Simulation summary

- ordered AlP₀.₆As₀.₄ [I4̄m2, #119], Si_Al (next to 4 As), 1 in 25: DFT (r2SCAN) calculated widest gap near the Fermi level 1.794 eV, calculated gap between filled and empty levels 0.000 eV